TiKBr$_3$ (P1, #1) | r2SCAN+U+rVV10 shifted to the HSE06 gap | theoretical absorption onset energy minus bandgap: 1.09 eV | direct-transition absorption onset at α = 10 × 10⁴ cm⁻¹: 4.32 eV | direct optical absorption coefficient α at λ = 589 nm: 0.00 per μm | ideal PCE at 0.5 μm absorber thickness (direct transitions only): 1.8 %
SnCrLiCl$_6$ (P$\bar{3}$1c, #163) | r2SCAN+U shifted to the HSE06 gap | theoretical absorption onset energy minus bandgap: 0.13 eV | direct-transition absorption onset at α = 10 × 10⁴ cm⁻¹: 2.78 eV | direct optical absorption coefficient α at λ = 589 nm: 0.00 per μm | ideal PCE at 0.5 μm absorber thickness (direct transitions only): 12.0 %
Ti$_2$VO$_6$H (P2$_1$/c, #14) | r2SCAN+U shifted to the HSE06 gap | theoretical absorption onset energy minus bandgap: 0.20 eV | direct-transition absorption onset at α = 10 × 10⁴ cm⁻¹: 2.92 eV | direct optical absorption coefficient α at λ = 589 nm: 0.00 per μm | ideal PCE at 0.5 μm absorber thickness (direct transitions only): 10.0 %
Hg3CrO2F6 (C2/m) | r2SCAN+U+rVV10 shifted to the HSE06 gap | theoretical absorption onset energy minus bandgap: 0.04 eV | direct-transition absorption onset at α = 10 × 10⁴ cm⁻¹: 3.71 eV | direct optical absorption coefficient α at λ = 589 nm: 0.00 per μm | ideal PCE at 0.5 μm absorber thickness (direct transitions only): 10.5 %
MoAg$_2$O$_2$F$_4$ (C2/m, #12) | r2SCAN+rVV10 shifted to the HSE06 gap | theoretical absorption onset energy minus bandgap: 0.24 eV | direct-transition absorption onset at α = 10 × 10⁴ cm⁻¹: 2.61 eV | direct optical absorption coefficient α at λ = 589 nm: 0.00 per μm | ideal PCE at 0.5 μm absorber thickness (direct transitions only): 10.7 %
ordered Na$_{0.5}$Li$_{0.5}$TlI$_2$ (P2/m, #10) | r2SCAN shifted to the HSE06 gap+SOC | theoretical absorption onset energy minus bandgap: 0.69 eV | direct-transition absorption onset at α = 10 × 10⁴ cm⁻¹: 3.62 eV | direct optical absorption coefficient α at λ = 589 nm: 0.00 per μm | ideal PCE at 0.5 μm absorber thickness (direct transitions only): 2.4 %
Ce$_2$RbSbS$_8$ (Cm, #8) | r2SCAN+rVV10 shifted to the HSE06 gap | theoretical absorption onset energy minus bandgap: 0.05 eV | direct-transition absorption onset at α = 10 × 10⁴ cm⁻¹: 2.17 eV | direct optical absorption coefficient α at λ = 589 nm: 7.5 per μm | ideal PCE at 0.5 μm absorber thickness (direct transitions only): 23.6 %
CeTlP$_2$Se$_6$ (P2$_1$/c, #14) | r2SCAN+rVV10 shifted to the HSE06 gap | theoretical absorption onset energy minus bandgap: 0.67 eV | direct-transition absorption onset at α = 10 × 10⁴ cm⁻¹: 3.97 eV | direct optical absorption coefficient α at λ = 589 nm: 0.00 per μm | ideal PCE at 0.5 μm absorber thickness (direct transitions only): 3.4 %
SnAg$_2$BaSe$_2$S$_2$ (C2, #5) | r2SCAN+rVV10 shifted to the HSE06 gap | theoretical absorption onset energy minus bandgap: 1.27 eV | direct-transition absorption onset at α = 10 × 10⁴ cm⁻¹: 2.89 eV | direct optical absorption coefficient α at λ = 589 nm: 0.44 per μm | ideal PCE at 0.5 μm absorber thickness (direct transitions only): 8.4 %
VBaS$_3$ (Cc, #9) | r2SCAN shifted to the HSE06 gap | theoretical absorption onset energy minus bandgap: 0.09 eV | direct-transition absorption onset at α = 10 × 10⁴ cm⁻¹: 2.31 eV | direct optical absorption coefficient α at λ = 589 nm: 0.12 per μm | ideal PCE at 0.5 μm absorber thickness (direct transitions only): 18.5 %
MgCu$_2$GeSe$_4$ (I$\bar{4}$2m, #121) | r2SCAN shifted to the HSE06 gap | theoretical absorption onset energy minus bandgap: 0.03 eV | direct-transition absorption onset at α = 10 × 10⁴ cm⁻¹: 2.04 eV | direct optical absorption coefficient α at λ = 589 nm: 12 per μm | ideal PCE at 0.5 μm absorber thickness (direct transitions only): 31.8 %
Rb$_3$As$_2$Br$_6$Cl$_3$ (P$\bar{3}$m1, #164) | r2SCAN+rVV10 shifted to the HSE06 gap | theoretical absorption onset energy minus bandgap: 0.06 eV | direct-transition absorption onset at α = 10 × 10⁴ cm⁻¹: 3.03 eV | direct optical absorption coefficient α at λ = 589 nm: 0.00 per μm | ideal PCE at 0.5 μm absorber thickness (direct transitions only): 8.9 %